Simulation summary

BEEF-vdW run on Ca2ZnNAs [No. 123], Si replacing As (Si(As)), 1-in-6 replacement finished: D(E) averaged from about 0.4 eV below to about 0.4 eV above EF = 0.128 states/eV per atom
r2SCAN run on PtAg3 [No. 221], In replacing Ag (In(Ag)), 1-in-24 replacement finished: unit-cell edge length a = 4.058 Å, average of the 12 shortest interatomic distances from the doping site = 2.878 Å, ΔV/V (per-atom volumes) = 0.422 %
AM05 run on WInO4 [No. 88] (remark: doubtful: it includes the strain energy of another functional's geometry) finished: ΔHf = -1.8 eV per atom
PBEsol run on Nb2NiAl3 [No. 194] finished: lowest Γ-point phonon frequency excluding acoustic modes (imaginary reported as negative) = 134.0 cm⁻¹
MS0 run on Ta2PdSe6 [No. 12], S replacing Se (S(Se)) (site 2 of 3), 1-in-18 replacement finished: D(E) averaged from about 0.4 eV below to about 0.4 eV above EF = 0.144 states/eV per atom
vdW-DF-cx run on CsLiCdO2 [No. 12], neutral H interstitial (H(i)), 30-atom supercell (remark: doubtful) finished: total magnetization of the cell = 0.087 μ_B, largest on-site spin moment = 0.013 μ_B
MACE-MPA-0 (machine-learned potential) run on In2Ga2AsSb3 [No. 6], neutral antisite Sb on the Ga sublattice (Sb(Ga)) (next to 4 Sb), 32-atom supercell, elemental reference states finished: E_form = 1.2 eV
PBEsol run on MgNbCo2 [No. 123] (remark: without LO-TO splitting) finished: ω_max(Γ) = 315 cm⁻¹
PBEsol run on Rh2Ga2Ge [P-3m1], (10-10) surface, 14.3 Å film finished: D(E) averaged from about 0.2 eV below to about 0.2 eV above EF = 0.540 states/eV per atom
r²SCAN+SOC run on La2Ir3RhGe4 [P-4m2], neutral Ir-on-Ge antisite (site 3 of 3), 30-atom cell, from the pure elements (remark: doubtful: it includes the strain energy of another functional's geometry) finished: E_form = 2.0 eV
r²SCAN+SOC run on ScRh6P4 [No. 174], Ru replacing Rh (Ru(Rh)) (11-fold site), 1-in-18 replacement (remark: doubtful: it includes the strain energy of another functional's geometry) finished: energy of substitution = 0.2 eV
HSE06 run on Cs2HgF4 [No. 139] finished: calculated largest gap near EF = 3.801 eV, calculated HOMO-LUMO gap = 3.801 eV
HSE06 run on HfZr2Ti3Sn3 [Amm2] (remark: doubtful: it includes the strain energy of another functional's geometry) finished: energy of mixing ΔE_mix (reference states: ZrTiSn and HfTiSn, both in space group P-62m) = -0.108 meV per atom
PBEsol run on Nb4Co5Sb5 [No. 82], neutral Sb vacancy (V(Sb)) (4-fold site), 28-atom supercell (remark: doubtful) finished: total magnetization of the cell = 0.260 μ_B, largest on-site spin moment = 0.034 μ_B
rev-vdW-DF2 run on Zn2SbPI2 [No. 6] finished: threshold energy for strong absorption (10 per micrometer) = 1.950 eV, reflectance (589 nm) = 29.64 %, n at 589 nm = 3.254, extinction coefficient at 589 nm = 0.636, n at 193 nm = 1.482, extinction coefficient at 193 nm = 1.638
PBEsol run on BaAgBiSe3 [No. 11] (remark: without LO-TO splitting) finished: ω_max(Γ) = 159 cm⁻¹